DFT results

With PET-OMat-S (machine-learned potential), we obtain for the (001) surface of lithium aluminate (P41212, tetragonal) (film thickness 9.4 Å) a surface formation energy of 1.6 J/m².

Calculations on the (0001) surface of 2H-silver (film thickness 7.2 Å) with MEAM (force field) yield a surface formation energy of 0.8 J/m². Experiment gives Ag (Fm-3m) a mean surface energy of 1.14 J/m² (crystal-vapor).

With PET-OMat-S (machine-learned potential), we obtain for the (010) surface of MnNi2P2Sc (Pmc21, orthorhombic) (film thickness 13.7 Å) a surface formation energy of 1.6 J/m².

With SevenNet-l3i5 (machine-learned potential), we obtain for the (001) surface of Co3Cu2 (Immm) (6.1 Å film) a surface formation energy of 3.2 J/m².

With PBEsol+D3(BJ), we obtain for the (0001) surface of alpha-quartz SiO2 (P3121) (5.5 Å film) (remark: doubtful: it includes the strain energy of another functional's geometry) a surface formation energy of 2.4 J/m². In experiments on SiO2 (quartz, P3121), the mean surface energy is 0.78 J/m² (powder).

Calculations on the (11-20) surface of PdInSn (P3m1) (3.4 Å film) with MACE-MPA-0 (machine-learned potential) yield a surface formation energy of 0.6 J/m².

Calculations on the (110) surface of SC16 GaAs (Pa-3) (9.7 Å film) with LDA yield a surface formation energy of 0.8 J/m². As measured, GaAs (zinc-blende, F-43m) has a surface energy of 0.86 J/m² ((110) face).

Calculations on the (111) surface of Al3Ag (Pm-3m) (11.6 Å film) with PET-OMAD-S (machine-learned potential) yield a surface formation energy of 0.8 J/m².

With PET-OMAD-S (machine-learned potential), we obtain for the (110) surface of CaH6OsSr (F-43m, cubic) (film thickness 10.4 Å) a surface formation energy of 0.7 J/m².

Calculations on the (11-20) surface of L11 CoPt (R-3m) (8.0 Å film) with LDA (remark: doubtful: it includes the strain energy of another functional's geometry) yield a surface formation energy of 2.9 J/m².

With PBEsol+U, we obtain for the (100) surface of β-cesium chromium trichloride (film thickness 12.4 Å) (remark: not the ground state; doubtful: it includes the strain energy of another functional's geometry) a surface formation energy of 0.1 J/m².

Calculations on the (010) surface of MgO2Sn (P21/m, monoclinic) (film thickness 7.1 Å) with PBEsol yield a surface formation energy of 0.8 J/m².

With PET-OMat-S (machine-learned potential), we obtain for the (11-20) surface of AgAl (R-3m, rhombohedral) (film thickness 4.4 Å) a surface formation energy of 0.9 J/m².

With r²SCAN, we obtain for the (11-20) surface of ordered PbS0.5Se0.5 (R-3m, rhombohedral) (film thickness 8.5 Å) (remark: doubtful: it includes the strain energy of another functional's geometry) a surface formation energy of 0.3 J/m².

Calculations on the (010) surface of GaNbO4 (Cmmm) (6.7 Å film) with r²SCAN yield a surface formation energy of 0.3 J/m².

Calculations on the (10-10) surface of cinnabar-type cadmium telluride (film thickness 5.2 Å) with PET-OMat-S (machine-learned potential) yield a surface formation energy of 0.2 J/m².

Calculations on the (010) surface of Pd7Se2 (P21/c, monoclinic) (film thickness 5.3 Å) with PBEsol yield a surface formation energy of 1.2 J/m².

With LDA, we obtain for the (110) surface of chalcopyrite CuInSe2 (I-42d) (8.2 Å film) (remark: doubtful: it includes the strain energy of another functional's geometry) a surface formation energy of 0.6 J/m².

With PBE, we obtain for the (110) surface of BrFNa2 (P4/mmm, tetragonal) (film thickness 11.2 Å) a surface formation energy of -0.1 J/m².

With PBE, we obtain for the (010) surface of ordered Hf0.5Zr0.5O2 (Pmmn, orthorhombic) (film thickness 5.3 Å) (remark: doubtful: it includes the strain energy of another functional's geometry) a surface formation energy of 1.7 J/m².

With PBE, we obtain for the (110) surface of B2 CoAl (Pm-3m) (12.1 Å film) a surface formation energy of 2.1 J/m².

With PBE, we obtain for the (11-20) surface of In4AlP3As2 (R3m) (4.1 Å film) (remark: doubtful: it includes the strain energy of another functional's geometry) a surface formation energy of 0.5 J/m².

Calculations on the (100) surface of HfO2 (P42/nmc) (10.7 Å film) with MACE-MPA-0 (machine-learned potential) yield a surface formation energy of 1.0 J/m².

With PBE+D3, we obtain for the (100) surface of barium monosilicide (Cmcm, orthorhombic) (film thickness 10.1 Å) (remark: doubtful: it includes the strain energy of another functional's geometry) a surface formation energy of 0.9 J/m².